Calculated properties

gaseous Pt(OH)(dmap), name: (1-dimethylamino-2-propoxo)(hydroxo)platinum | ωB97M-V without VV10//ωB97X-D3(BJ) (remark: not checked against measurements) | mean static electronic polarisability 17.4 Å^3
gaseous Pd(NH2)(hfac), name: amido(hexafluoroacetylacetonato)palladium | ωB97M-V without VV10//ωB97X-D3(BJ) (remark: not checked against measurements) | mean static electronic polarisability 18.0 Å^3